Calculations on Ti2V2Si3Ge (space group Pm) (+2.4% axial strain in the [100] direction) with DFT (r2SCAN) yield a longest center-to-vertex distance in the Ti coordination polyhedron of 2.823 Å and an average lateral strain of -0.601 %. With r2SCAN+D3(BJ)-ATM, we obtain for Hf2SnSiO8 (space group I-4m2) (+4.5% biaxial strain in the (100) plane) a calculated min. direct gap of 3.494 eV.